Calculated properties

| Crystal | Case | Method | Remark | Binding energy offset of the hafnium 4f7/2 photoemission peak from the substrate's own peak [eV] |
|---|---|---|---|---|
| pristine (-111) facet of m-HfO₂ | surface Hf atom (bonded to 6 O, and to O of the adsorbate; 1.3 Å below the adsorbate-free surface's top heavy atom) beside intact adsorbed CF3COOH, areal coverage of 0.76 per square nanometer | PBEsol ΔSCF on r2SCAN+rVV10 geometries | its lab check passed, but had no case like this; at best metastable, as a reacted form is lower; a bond of the surface opens; less sure for a transition metal in a compound | 0.13 |